Compound	Symmetry	Case	Theory	Remark	Result
amorphous HfO2 on amorphous InGaZn4O7	-	O atom (bonded to 1 Ga at 1.85 Å, 1 Zn at 2.02 Å and 2 In at 2.25 to 2.27 Å; 2.3 Å from the defect's centre; 3.2 Å into the amorphous InGaZn4O7 from the interface) at a Zn vacancy with added H (charge -1; 1.4 Å into the amorphous InGaZn4O7 from the interface) in a stack	PBEsol ΔSCF on HSE06 geometries	atoms' shifts narrowly missed their lab check; one small model of the interface; includes a wider rearrangement of the stack; the passivant doesn't stay bonded at the defect	defect-induced shift in the O 1s binding energy of the same atom 0.05 eV; initial-state term of ΔEB(O 1s) relative to the same atom in the defect-free model -0.03 eV; final-state contribution to the O 1s core-level shift relative to the same atom without the defect 0.08 eV
ordered Hf0.5Zr0.5O2	Pc, no. 7	Zr vacancy neighboring an O vacancy, on the O site with 2 Hf + 1 Zr neighbours at a mean 2.11 Å, net spin 1 μB at charge +1 and 0 μB at charge 0, in a metastable form at charge 0	HSE06	such barriers missed their lab check, and real ones can be far lower	Eb,n (classical, CC diagram, q = +1 before capture) 1.12 eV; ΔEb for e⁻ capture (Marcus), initial charge state +1 0.98 eV
reaction AlH3(N(CH3)3)* → AlH3* + N(CH3)3* on Al-terminated Al3Ti(110) precovered with 17.9 Ti per nm²	-	1.4 nm² cell	optB88-vdW//rev-vdW-DF2	the same calculation in rev-vdW-DF2 missed its lab check on clean surfaces' barriers; the program warned about an electronic state; an adsorbed state may be short-lived; it may split as it lands; the surface itself rearranges; further bonds break past the saddle	activation energy from the adsorbed reactant 0.86 eV
clean hexagonal La2O3(0001)	-	ordered monolayer of the phosphonic acid C10H6F17O3P (R-PO(OH)2 → RPO3H* + H*, R = 1H,1H,2H,2H-perfluorodecyl, H* on a surface anion), 2.99 molecules per nm², 2 per cell	rev-vdW-DF2	protons moved, so the layer isn't quite the equation's product; includes a rearrangement of the surface	n(gauche) for the tail bonds 0 per cell; number of adsorbate–surface bonds averaged over the molecules 7 per molecule; mean molecule–substrate oxygen–lanthanum bond distance 2.72 Å
Ti5Si3	P63/mcm, no. 193	Mn5Si3-type structure, in shear on (01-10) along [2-1-10], other stresses relaxed	r2SCAN	run without spin, though a magnetic state lies lower at the highest stress	effective elastic constant of the slowest sound wave at shear strain γ = 28% 12.2 GPa
α-cristobalite SiO2(101) with 4.9 F per nm²	-	ligand transfer F* + B(OCH3)3 → OCH3* + BF(OCH3)2, which hands OCH3 to a top Si atom (originally bonded to 3 O and 1 F), 1.63 nm² cell	r²SCAN+rVV10	-	zero-point correction to the activation barrier from the adsorbed state 0.00 eV; zero-point energy correction to the transition-state energy, relative to the separated reactants 0.00 eV; ZPE correction to the adsorption energy before reaction 0 eV; ZPE correction to the reaction energy (separated reactants → separated products) -0.01 eV
TiB2	P6/mmm, no. 191	vacancy-assisted La migration, on Ti's site, paired with a vacancy of Ti, rich limits set by the pure elements or spontaneous vacancies, ignoring other compounds	PBEsol on r²SCAN geometries	the same calculation in r2SCAN missed its lab check; may not be converged with the cell's size; diffusion in real samples may be far faster	activation energy for diffusion including vacancy formation in the titanium-rich limit 11.19 eV; activation energy for diffusion including vacancy formation in the boron-rich limit 7.80 eV
ligand redistribution RuCl4(g) + SiH2Cl2(g) → RuHCl3(g) + SiHCl3(g)	-	-	PBE0-D3(BJ)//ωB97X-D3(BJ)	not checked against measurements; a ground state's spin is unsure	ΔH‡ (298 K, singlet path, vs. separated reactants) 50.0 kJ mol⁻¹
amorphous HfO2 with 6.7 OH per nm²	-	surface O atom (bonded to H and Hf, and to Si of the adsorbate; accepting an H bond from O; level with the adsorbate-free surface's top heavy atom) beside intact adsorbed SiF2, coverage 0.84 per nm²	r²SCAN on r²SCAN+rVV10 geometries	one small patch, and a learned potential made the glass	initial-state Bader charge of O (no core hole) -1.46 e; QTAIM charge of O in the presence of the core hole, including the hole's charge -0.93 e
Ge(111), with one H on each top Ge atom	-	reaction Ge-H* + AlMe3 → Ge-AlMe2* + CH4 (ligand exchange on a hydrogen-ended surface), 1.25 nm² cell	r²SCAN+rVV10	not checked against measurements	adsorption energy prior to reaction, negative for binding -0.45 eV; energy of reaction between isolated reactants and isolated products -0.91 eV; ΔE_rxn from the separated reactants to the adsorbed products, prior to desorption -1.10 eV; desorption energy E_des (gaseous product) 0.19 eV
m-HfO2(001) on a-SiO2	-	Si atom (bonded to 3 O at 1.67 to 1.74 Å and 1 Hf at 2.82 Å; 1.3 Å from the defect's centre; 0.7 Å into the amorphous SiO2 from the interface) at an O vacancy (charge 0; 0.6 Å into the amorphous SiO2 from the interface) in a stack	PBEsol ΔSCF on HSE06 geometries	atoms' shifts narrowly missed their lab check; one small model of the interface; the frozen core made Si's shifts 12% too large in test molecules	Si 2p BE shift (reference: mean peak position inside the amorphous SiO2, defect absent) -2.13 eV; initial-state term of the Si 2p XPS chemical shift, measured from the mean peak position within the amorphous SiO2 layer of the model without the defect -1.06 eV; screening contribution to the Si 2p binding-energy shift with respect to the average inside the a-SiO2 without the defect -1.07 eV
non-crystalline In-Zn oxide of metal composition In:Zn = 1:2	-	O atom (of a hydroxyl; neighbours Zn at 2.04 Å (which has 4 O), In at 2.16 Å (6 O), Zn at 2.20 Å (5 O); H at 0.974 Å; 0.97 Å from the defect) at interstitial H (charge +1; as a hydroxyl; nearest metals Zn at 2.4 Å, Zn at 2.5 Å, Zn at 2.5 Å, In at 2.6 Å and Zn at 2.6 Å)	r2SCAN	such values missed their lab check; a learned potential made the glass	electric quadrupole coupling constant C_Q of the O-17 nucleus -5.59 MHz; asymmetry parameter of the nuclear quadrupole interaction 0.31
one N2 molecule on free-standing monolayer 1H-MoS2 with a vacancy of one Mo and three of its S neighbours (cut from the upper face)	-	-	RPBE-D3(0) on r²SCAN+rVV10 geometries	r2SCAN+rVV10 missed its lab check on the few such cases measured; the defect has reconstructed, with an atom moved to another site	upper-side physisorption energy E_ads, negative for binding -0.142 eV
In-Ga-Zn oxide (amorphous, 3:1:1 metal atomic ratio)	-	In atom (bonded to 6 O; to 5 O without the defect; 2.77 Å from the defect) at interstitial H (charge -1; as a hydroxyl; nearest metals Ga at 2.6 Å, Ga at 2.7 Å, In at 2.7 Å, In at 2.8 Å and In at 3.2 Å)	r2SCAN	such values missed their lab check, which had only other elements; a learned potential made the glass; metals trap two of the electrons, and in HSE06 such forms are almost never as stable as charge +1; the sign means little, as η is near 1	quadrupole coupling constant C_Q of ¹¹⁵In -152 MHz; asymmetry parameter of the nuclear quadrupole interaction 0.93
gaseous Sc(SH)3	-	name: tris(sulfanyl)scandium	binary-encounter-Bethe (BEB) theory on G0W0 levels//ωB97X-D3(BJ)	not checked against measurements	12 eV total electron ionisation (EI) cross-section 1.38 Å²; 15 eV total electron ionisation (EI) cross-section 4.14 Å²; 20 eV total electron ionisation (EI) cross-section 8.32 Å²; 30 eV total electron ionisation (EI) cross-section 13.3 Å²; 50 eV total electron ionisation (EI) cross-section 16.4 Å²; 70 eV total electron ionisation (EI) cross-section 16.6 Å²
2×2 In adatom structure of clean InN(0001)	-	reaction N2H4(g) → N2H3* + H* (dissociative adsorption; N2H3 goes to the In rest atom and H to the In adatom) at an adatom and the nearest rest atom (bare In and bare In), 1.30 nm² cell	RPBE//r²SCAN+rVV10	not checked against measurements; a structure isn't fully relaxed; its electronic state is in doubt; the surface has already gained unpaired spins	adsorption energy prior to reaction, negative for binding -0.86 eV